{"formula": "Ga2V3TaC2(11-20)", "sg": "P3m1", "case": "7.4-Å-thick slab", "xc": "HSE06", "E_vac − EF [eV]": 3.65}
{"formula": "Pt3TiCa2Si4", "sg": "C222", "case": "substitutional Cu impurity at the Pt site (CuPt) (4-fold site), 1/9 substitution", "xc": "PBEsol", "D(E) averaged from about 0.4 eV below to about 0.4 eV above EF [states/eV per atom]": 0.462}
{"formula": "tristrontium diarsenide", "sg": "P-3m1", "xc": "HSE06", "calculated energy gap [eV]": 1.13}
{"formula": "Y2PdAg", "sg": "P4/mmm", "xc": "HISS", "D(E) averaged from about 0.4 eV below to about 0.4 eV above EF [states/eV per atom]": 0.554}
{"formula": "In6ZnBa", "sg": "P4/mmm", "case": "neutral In vacancy (VIn) (next to 3 In and 2 Zn), 32-atom simulation cell", "xc": "PBEsol", "D(E) averaged from about 0.4 eV below to about 0.4 eV above EF [states/eV per atom]": 0.327}
{"formula": "InTi3N", "sg": "C2/m", "xc": "WC", "D(E) averaged from about 0.2 eV below to about 0.2 eV above EF [states/eV per atom]": 0.678}
{"formula": "SrMgRh4", "sg": "F-43m", "case": "Cu substituting for Rh, 3.12% Cu", "xc": "HSE06", "remark": "doubtful: the average over energy may be far from the value at the Fermi level itself, and can even change the other way", "D(E) averaged from about 0.4 eV below to about 0.4 eV above EF [states/eV per atom]": 0.519}
{"formula": "CdAl4As4S", "sg": "R3m", "xc": "MS-B86bl", "calculated maximum gap around the Fermi energy [eV]": 1.885, "calculated energy separation between the highest filled and lowest empty states [eV]": 1.885}
{"formula": "SrHN", "sg": "Cmcm", "case": "(100) surface, 12.9 Å film", "xc": "TM", "ionization potential (IP) [eV]": 2.22}
{"formula": "Hg2Zn4S3Se3", "sg": "P3m1", "case": "Cd substituting for Hg (site 2 of 2), 1 in 8", "xc": "PBEsol", "calculated maximum gap around the Fermi energy [eV]": 0.550, "calculated energy separation between the highest filled and lowest empty states [eV]": 0.550}
{"formula": "Co5Se8", "sg": "I-4m2", "case": "neutral H interstitial, 26-atom cell", "xc": "mBEEF", "D(E) averaged from about 0.4 eV below to about 0.4 eV above EF [states/eV per atom]": 0.438}
{"formula": "ordered Al0.5Ga1.5Se2Te0.5S0.5", "sg": "Pm", "xc": "PBEsol", "calculated energy gap [eV]": 1.62}
{"formula": "NbV2S6", "sg": "P-31m", "xc": "HSE06+D3(BJ)", "calculated energy gap [eV]": 0.00}
{"formula": "Rh5Y2P2", "sg": "P4/mmm", "case": "neutral P vacancy (VP), 36-atom simulation cell", "xc": "HSE12s", "D(E) averaged from about 0.4 eV below to about 0.4 eV above EF [states/eV per atom]": 0.447}
{"formula": "tungsten diphosphide(100)", "sg": "Cmc2_1", "case": "9.5-Å-thick slab", "xc": "r2SCAN", "D(E) averaged from about 0.2 eV below to about 0.2 eV above EF [states/eV per atom]": 0.566}
{"formula": "Al8C3N4", "sg": "R-3m", "case": "substitutional Br impurity at the N site (BrN) (site 2 of 2), 8.33% Br-doped", "xc": "HSEsol", "D(E) averaged from about 0.4 eV below to about 0.4 eV above EF [states/eV per atom]": 0.029}
{"formula": "Mg15Rh3Cu2Hg", "sg": "C2/m", "xc": "r2SCAN", "polycrystalline P-wave velocity [km/s]": 4.759, "transverse sound velocity vt of the polycrystalline aggregate [km/s]": 2.454, "θD from elastic constants [K]": 305.1}
{"formula": "Hf2MgS4", "sg": "C2/m", "xc": "mBEEF", "D(E) averaged from about 0.2 eV below to about 0.2 eV above EF [states/eV per atom]": 0.379}
{"formula": "iridium", "sg": "C2/m", "case": "neutral N in an interstitial position (N(i)), 27-atom simulation cell", "xc": "r2SCAN+SOC", "D(E) averaged from about 0.4 eV below to about 0.4 eV above EF [states/eV per atom]": 0.970}
{"formula": "Nb5Al3", "sg": "I4/mcm", "case": "(101) surface, 9.1 Å film", "xc": "r2SCAN+D3(BJ)-ATM", "D(E) averaged from about 0.2 eV below to about 0.2 eV above EF [states/eV per atom]": 0.885}
{"formula": "MoScC2(11-20)", "sg": "P6_3/mmc", "case": "6.2-Å-thick slab", "xc": "HSE06", "remark": "doubtful: it includes the strain energy of another functional's geometry", "surface energy γ [J m⁻²]": 2.68}
{"formula": "Nb4Ba3KO12", "sg": "P4/mmm", "case": "neutral native Nb interstitial (Nb(i)), 40-atom host supercell, chemical potentials taken from the elemental phases", "xc": "HSE06", "remark": "doubtful: it includes the strain energy of another functional's geometry", "E_form [eV]": 6.66}
{"formula": "Zn3Zr(0001)", "sg": "P6_3/mmc", "case": "8.6-Å-thick slab", "xc": "WC", "D(E) averaged from about 0.2 eV below to about 0.2 eV above EF [states/eV per atom]": 0.550}
{"formula": "SnAu(100)", "sg": "Pnma", "case": "13.0-Å-thick slab", "lab value": "bulk SnAu (B8_1, P63/mmc): band gap = 0 eV (a metal, no gap)", "xc": "r2SCAN", "calculated energy gap [eV]": 0.00}